Computed values

Calculations on the gas-phase reaction Lu(OH)3 → Lu(OH)2 + OH with PBE0-D3(BJ) yield a R(Lu-O_LG) in the reactant, LG = leaving group of 1.988 Å, a summed Wiberg-Mayer bond order to the departing ligand of 0.94, a relaxed force constant of the bond that breaks of 328 N/m, a QTAIM charge of the leaving ligand in the reactant of -0.76 e and a D_e (frozen fragment geometries) of 493 kJ mol⁻¹.